DFT results

PET-OMat-S (machine-learned potential) run on ZnMgCd6S8 (Pm, monoclinic) finished: Hill-averaged shear modulus G_H = 18.90 GPa, VRH Young's modulus = 50.83 GPa, highest Gamma-point phonon wavenumber of the calculated cell = 345.1 cm-1, mixing energy relative to Cd3ZnS4 and Cd3MgS4 in the R3m structure = 0.140 meV/atom, Poisson's ratio ν_H in the Hill approximation = 0.345, aggregate compressional wave velocity V_P = 4.338 km/s